Computed values

r²SCAN+D3(BJ) gives a neutral Br monovacancy (V_Br) in SbTeBr in C2/m, #12 (36-atom supercell, referenced to the pure elements) a formation energy E_f of 2.2 eV. DFT (r2SCAN) predicts that Hf₄TaC₃N₂ in Cm, #8 has a D(E) averaged from about 0.4 eV below to about 0.4 eV above E_F of 0.234 states/eV per atom. hybrid DFT (HSE06) predicts that a neutral Pd vacancy (site 2 of 4) in Pd8AgZn2 in C2/m (33-atom cell) has a D(E) averaged from about 0.4 eV below to about 0.4 eV above E_F of 0.488 states/eV per atom. hybrid DFT (HSE06) predicts that Fe₉Ge(010) surface in C2/m, #12 (7.9 Å thin film) has a net magnetization of 2.6 μB per atom. HISS predicts that a slab cut parallel to the (100) plane of V₃Ga₂ (~10 Å thick, outermost Ga replaced by In) has a calculated band gap E_g of 0.0 eV. PET-OMat-S+D3(BJ) (machine-learned potential) predicts that W3Se4STe in Cm has an average volume per atom of 20 A^3/atom. PET-MAD-S 1.6 (machine-learned potential) predicts that RbNaHgF6 in P312 has an E_form of -1.9 eV per atom. DFT-PBEsol gives Hf₄NbN₄ in I4/m, #87 a D(E) averaged from about 0.4 eV below to about 0.4 eV above E_F of 0.333 states/eV per atom. hybrid DFT (HSE06) gives neutral interstitial La (Laᵢ) in MgLa₉Sn₂ in P4/mmm, #123 (cell size N_atoms = 24) a D(E) averaged from about 0.4 eV below to about 0.4 eV above E_F of 0.900 states/eV per atom. MACE-MPA-0 (machine-learned potential) predicts that the (100) surface of Ag2In2Sn in P4/mbm (4.1 Å film) has a surface energy of 0.5 J/m². DFT (r2SCAN) gives Eu substituting for Ba (Eu_Ba) in KBa₄Bi₃O in Fmmm, #69 (1 in every 16 substituted) a net μ_spin per cell of 7 μB and a max. atomic spin moment m_s of 6.537 μB. r²SCAN+rVV10 gives neutral Cu in an interstitial position (Cuᵢ) in Y₂MnSe₄ in Fd3̄m, #227 (cell size N_atoms = 28) (remark: doubtful: the moment doesn't fit the electron count, so bands are partly filled on this k-mesh) a net μ_spin per cell of 19.78 μB and a max. atomic spin moment m_s of 4.453 μB.